Simulation summary

## triclinic Pb2HfTiSe6 [P-1]
HSE results
remark: doubtful: the cell and its end members may not have kept one structure
ΔH_mix relative to PbHfSe3 (P-1) and PbTiSe3 (P-1): 3.112 meV per atom

## rhombohedral Lu2N [R-3m]
r²SCAN results
intrinsic resistivity at 300 K: 37 μΩ·cm

## triclinic In2AlGaB2P6 [P1]
AM05 results
remark: doubtful: it includes the strain energy of another functional's geometry
formation energy per atom: -0.2 eV atom⁻¹

## cubic Ba3GaO [Pm-3m]
r2SCAN+D4 results
near-Fermi-level density of states (DOS, window half-width ≈ 0.4 eV): 0.772 states/eV per atom

## monoclinic Cu2ZnGeSeSTe2 [Cm]
MACE-MPA-0 (machine-learned potential) results
V/N: 24 Å³/atom

## orthorhombic Ga2Al3As3Sb2 [Imm2]
GGA-PBEsol results
remark: without LO-TO splitting
highest Γ-point phonon frequency: 361 1/cm

## rhombohedral RbFeF6 [R-3m]
r2SCAN+rVV10 results
V/N: 15 Å³/atom

## BaCu2As2 [P4/nmm]
r2SCAN+SOC results
near-Fermi-level density of states (DOS, window half-width ≈ 0.2 eV): 0.390 states/eV per atom

## cubic NaIr2 [Fd-3m]
r²SCAN results
near-Fermi-level density of states (DOS, window half-width ≈ 0.2 eV): 1.493 states/eV per atom
intraband plasma frequency ω_p (isotropic average): 3.991 eV
product of resistivity and electron mean free path, averaged over directions: 11.88 10⁻¹⁶ Ω m²

## paramontroseite VO2 [Pnma]
PBEsol+DMFT results
largest local d moment surviving at long times in the paramagnet: 0.713 μ_B
maximum short-time (τ = 0) d-shell moment: 1.587 μ_B
mass enhancement factor: 2.127

## rhombohedral CoNiGe2Si2 [R-3m]
r²SCAN results
basal-plane ρ_e-ph at 300 K: 8.643 μΩ·cm
phonon resistivity ρ_ph parallel to c at T = 300 K: 10.47 μΩ·cm
EPC constant λ: 0.240
300 K electron mean free path: 18.82 nm

## tetragonal WCo8 [I4/mmm]
GGA-PBEsol results
remark: without LO-TO splitting
highest Γ-point phonon frequency: 292 1/cm